Computed values

hexagonal BaSn₃ (No. 194) by r2SCAN → energy of formation -0.48 eV/atom; vs observed: formation enthalpy = -194.6 kJ/mol
orthorhombic W₃Ni₄Pd₄ (No. 71) by r2SCAN → energy of formation -0.02 eV/atom
rhombohedral Li₃Mg₂Ni₂ (No. 166) by r2SCAN → energy of formation 0.03 eV/atom
orthorhombic CsNaUS₃ (No. 63) by r2SCAN+rVV10 → energy of formation -1.60 eV/atom
monoclinic BiRuS (No. 14) by r2SCAN+rVV10 → energy of formation -0.38 eV/atom
trigonal La₃Bi₂Se (No. 164) by r2SCAN+rVV10 → energy of formation -1.61 eV/atom
L10 manganese aluminum by r2SCAN → energy of formation -0.32 eV/atom; vs observed: MnAl (phase not stated): formation enthalpy = -43.4 kJ/mol, or -0.225 eV/atom
trigonal V₆Cd₃C₄ (No. 162) by r2SCAN → energy of formation -0.45 eV/atom
BaI2 (P42/mnm) by HSE06 → energy of formation -1.99 eV/atom; vs observed: BaI2 (PbCl2 type, Pnma): formation enthalpy = -144 kcal/mol (298 K)
monoclinic Mg₂WO₆ (No. 15) by r2SCAN+U → energy of formation -2.18 eV/atom
tetragonal CaPt₈Zn₂₃ (No. 123) by PBEsol → energy of formation -0.40 eV/atom
triclinic Pd₆P₅S₇ (No. 1) by r2SCAN → energy of formation -0.46 eV/atom
rhombohedral Sr₆Mg₂As₂Te₅ (No. 166) by r2SCAN+rVV10 → energy of formation -1.73 eV/atom
trigonal Na₃V₅O₁₄ (No. 157) by r2SCAN → energy of formation -2.45 eV/atom
Mn2CoGa (Imm2) by r2SCAN → energy of formation -0.23 eV/atom
orthorhombic Mg₂AlO₂(BO₃) (No. 55) by r2SCAN → energy of formation -3.02 eV/atom
triclinic Mn₂O₂(SeO₃) (No. 2) by r2SCAN+U+rVV10 → energy of formation -1.53 eV/atom
orthorhombic CaScBO₄ (No. 62) by r2SCAN → energy of formation -3.28 eV/atom
orthorhombic ZrTa₂C₂ (No. 71) by r2SCAN → energy of formation -0.77 eV/atom
triclinic PbSc₁₁Ga₄O₂₄ (No. 1) by HSE06 → energy of formation -3.07 eV/atom
tetragonal pentatungsten trisilicide (W₅Si₃) (No. 129) by r2SCAN → energy of formation -0.17 eV/atom; vs observed: W5Si3 (I4/mcm): formation enthalpy = -188 kJ/mol (298 K)
tetragonal Ba₃Lu₂O₅Cl₂ (No. 139) by r2SCAN → energy of formation -3.35 eV/atom
AgCd4InTe2Se4 (C2) by r2SCAN+rVV10 → energy of formation -0.57 eV/atom
tetragonal Ir₃Si₄ (No. 98) by PBEsol → energy of formation -0.58 eV/atom
Na2SnS3 (C2/m) by r2SCAN+rVV10 → energy of formation -1.06 eV/atom
monoclinic LaBiOS₂ by r2SCAN+D4 → energy of formation -1.99 eV/atom
zinc-blende aluminum antimonide by HSE06 → energy of formation -0.29 eV/atom; vs observed: formation enthalpy = -50.4 kJ/mol (zincblende, 298.15 K)
orthorhombic LiAgAu₂Ti₂O₆ (No. 63) by r2SCAN → energy of formation -2.03 eV/atom
tetragonal Re₅Al₈ (No. 87) by r2SCAN → energy of formation -0.20 eV/atom
Ag3TaTe4 (P-43m) by SCAN → energy of formation -0.23 eV/atom
rhombohedral tantalum hemicarbide (Ta₂C) (No. 166) by r2SCAN → energy of formation -0.66 eV/atom; vs observed: Ta2C (P-3m1): formation enthalpy = -202.92 kJ/mol (298 K)
tetragonal AgHg₂InS₄ (No. 121) by r2SCAN → energy of formation -0.39 eV/atom